Calculated properties

| Compound | Symmetry | System | Method | Remark | Result |
|---|---|---|---|---|---|
| Mo(NtBu)2(NMe2)2 adsorbed on TiN(111), with a full layer of O in the places of the next N, and H on one O in three | - | molecularly adsorbed at 0.62 per nm² | rev-vdW-DF2 | not checked against measurements; an idealized termination; at best metastable, as a reacted form is lower in r2SCAN+rVV10 | E_slab+ads − E_slab − E_ads,free -0.83 eV |
| monoclinic HfO2 | P21/c | Si on Hf's site next to interstitial H, charge +1, atom: Si with 4 O at 1.63 to 1.69 Å, part of the defect | r2SCAN | - | Si Bader charge q (ground state) 3.15 e |
| gas-phase dissociative electron attachment e⁻ + InCl2(SMe) → InCl(SMe)⁻ + Cl | - | - | r²SCAN-D4//ωB97X-D3(BJ) | not checked against measurements | minimum energy thermochemically required for the reaction at 0 K 1.00 eV |
| gaseous HfF4(PMe3)⁻ | - | doublet, anion of: tetrafluoro(trimethylphosphine)hafnium | ωB97X-D3(BJ) | the ion is at best metastable | minimum center–ligand bond length r(Hf–F) 1.974 Å; longest Hf(center)–F(ligand) distance 1.999 Å; distance between Hf and P 2.696 Å; minimum F-Hf-F angle 92 degrees; largest angle subtended at Hf by two F atoms 165 degrees; smallest angle subtended at hafnium by its fluorine and phosphorus neighbours 83 degrees |